At the r²SCAN+SOC level, Ni substituting for Pd in ZrPdIn5 (P4/mmm) (25% Ni) shows a DOS within ~0.4 eV of E_F of 0.451 states/eV per atom. According to HSE06, the point defect Lu_Ca (12-fold site) in trigonal Zn2Au2Ca3Sb4 (P-3m1, No. 164) (substituted fraction x = 1/9) has a DOS within ~0.4 eV of E_F of 0.230 states/eV per atom. According to SG4, Sc4NiPt3Pd4Zn2Cd2 (Fmm2) has a DOS within ~0.4 eV of E_F of 0.474 states/eV per atom. At the LDA level, cubic Nb3Te (Pm-3n, No. 223) shows a DOS within ~0.4 eV of E_F of 0.525 states/eV per atom. According to r2SCAN, monoclinic Al4CuNi2 (Cm, No. 8) has a DOS within ~0.4 eV of E_F of 0.395 states/eV per atom. At the HISS level, the point defect La_Ba in cubic YBaB12 (Fm-3m, No. 225) (substituted fraction x = 1/4) shows a DOS within ~0.4 eV of E_F of 0.079 states/eV per atom. At the rMS-RPBEl level, tetragonal Ti2ZrHf3N6 (P4/mmm, No. 123) shows a DOS within ~0.4 eV of E_F of 0.381 states/eV per atom. According to r²SCAN+SOC, NbMo2Rh (Ama2) has a DOS within ~0.4 eV of E_F of 1.046 states/eV per atom. According to r2SCAN, the neutral point defect V_Ga in tetragonal Ga4Rh2Mn (P4/mmm, No. 123) (simulation box of 28 atoms) has a DOS within ~0.4 eV of E_F of 0.410 states/eV per atom, a DOS spin polarization near E_F of -6.54 %, a total spin magnetic moment of the cell of 0.348 Bohr magnetons and a maximum spin magnetic moment on a single atom of 3.638 Bohr magnetons. At the PBEsol level, tetragonal In2PdRh (P4/mmm, No. 123) shows a DOS within ~0.4 eV of E_F of 0.450 states/eV per atom. According to r²SCAN+rVV10, the point defect Cr_Fe in tetragonal IrFeHf2 (P4/mmm, No. 123) (substituted fraction x = 1/8) has a DOS within ~0.4 eV of E_F of 0.617 states/eV per atom, a DOS spin polarization near E_F of 2.89 %, a total spin magnetic moment of the cell of 8.978 Bohr magnetons and a maximum spin magnetic moment on a single atom of 2.045 Bohr magnetons. At the PBEsol level, tetragonal ordered CaIn0.5Ga0.5N (P4mm, No. 99) shows a DOS within ~0.4 eV of E_F of 0.108 states/eV per atom.